We ran HSE on Sn-site Sb in monoclinic CaCdSe$_4$Sn$_2$ (P2/m, #10) (Wyckoff site 1g, x = 0.5, y = 0, z = 0.5) and found that its transition level above valence band (+1/0) is 0.27 eV and its transition level below conduction band (+1/0) is 0.00 eV.
When a Ba vacancy in tetragonal BaIn$_2$La$_2$O$_7$ (P4$_2$/mnm, #136) is calculated with r2SCAN with HSE06 band edges, the transition level above valence band (-1/-2) is 0.82 eV and the transition level below conduction band (-1/-2) is 3.26 eV.